Relaxed structures from a DFT study of In on Zn's site in Zn4SeS3 (P-43m)

They can include metastable forms and reference structures, such as a clean host or a free molecule. Learned potentials proposed many of the starting structures, and made any amorphous part.

A periodic cell (InS18Se6Zn23, net moment 1 μB), relaxed in DD-RSH-CAM:
48
Lattice="-5.4591 -5.4591 5.4591 -5.4591 5.4591 5.4591 -5.4591 0 -10.9182" pbc="T T T"
Zn -6.835 -1.374 -9.524
Zn -6.935 1.359 -6.824
S -8.08 -2.577 -5.698
Se -5.438 0.003 -5.475
Se -10.842 -5.373 -5.384
S -8.227 2.714 -5.447
Zn -6.852 -1.388 -4.073
Zn -9.525 1.377 -4.061
In -9.279 -3.829 -3.819
S -10.906 2.719 -2.766
S -5.47 -2.725 -2.725
S -8.199 -0.013 -2.736
S -2.696 -0.021 -2.713
S -5.411 2.66 -2.73
S -11.162 -2.586 -2.62
Zn -12.281 1.368 -1.468
Zn -6.869 -4.074 -1.407
Zn -14.98 -1.375 -1.375
Zn -9.543 -1.391 -1.396
Zn -4.066 -1.394 -1.399
Zn -6.869 1.388 -1.408
Zn -9.541 3.943 -1.329
S -8.203 -2.735 -0.018
Se -10.935 0.007 0.02
Se -5.468 0.001 -0.001
S -8.172 2.67 0.06
Zn -9.469 -4.096 1.395
Zn -12.252 -1.513 1.37
Zn -6.894 -1.387 1.376
Zn -9.536 1.382 1.442
Zn -4.085 1.435 1.377
Zn -6.84 4.053 1.4
S -5.505 -2.721 2.702
S -8.193 -0.005 2.745
S -2.743 0.033 2.666
S -5.453 2.744 2.758
S -13.517 -0.266 2.861
Zn -9.544 -1.399 4.045
Zn -4.115 -1.336 3.951
Zn -6.842 -4.063 4.076
Zn -6.862 1.403 4.064
S -8.214 -2.731 5.425
Se -10.911 0.008 5.464
Se -5.472 -0.008 5.453
S -8.172 2.756 5.457
Zn -6.972 -1.336 6.812
Zn -9.538 1.446 6.844
S -8.249 0.041 8.181

A periodic cell (InS18Se6Zn23, charge -2, net moment 1 μB), relaxed in DD-RSH-CAM:
48
Lattice="-5.4591 -5.4591 5.4591 -5.4591 5.4591 5.4591 -5.4591 0 -10.9182" pbc="T T T"
Zn -6.84 -1.378 -9.534
Zn -6.951 1.374 -6.868
S -7.984 -2.56 -5.67
Se -5.371 0.063 -5.545
S -8.269 2.694 -5.476
Se -10.887 -5.412 -5.387
Zn -6.778 -1.324 -4.106
Zn -9.537 1.411 -4.034
In -9.211 -3.767 -3.604
S -5.423 -2.688 -2.753
S -8.148 0.047 -2.768
S -2.694 -0.053 -2.681
S -5.392 2.64 -2.723
S -10.954 2.695 -2.743
S -11.353 -2.441 -2.561
Zn -7.206 -3.812 -1.644
Zn -9.27 -1.714 -1.631
Zn -4.057 -1.419 -1.372
Zn -12.274 1.298 -1.4
Zn -6.888 1.441 -1.396
Zn -9.515 3.919 -1.379
Se -10.801 -0.104 -0.087
Se -5.49 -0.007 0.003
S -8.198 2.656 0.098
S -8.149 -2.682 0.227
Zn -12.193 -1.547 1.267
Zn -9.586 1.327 1.42
Zn -4.085 1.423 1.366
Zn -6.835 4.095 1.351
Zn -9.446 -4.119 1.451
Zn -6.858 -1.317 1.531
S -2.773 0.011 2.669
S -5.47 2.742 2.712
S -5.492 -2.704 2.801
S -8.221 0.046 2.824
S -13.35 -0.477 2.908
Zn -4.061 -1.367 4.043
Zn -6.854 -4.091 4.123
Zn -9.642 -1.341 4.082
Zn -6.865 1.457 4.09
Zn -4.123 4.094 4.086
S -8.266 -2.702 5.409
Se -11.047 0.131 5.383
Se -5.483 0.009 5.464
S -8.215 2.729 5.511
Zn -7.056 -1.286 6.803
Zn -9.65 1.424 6.846
S -8.326 0.087 8.194
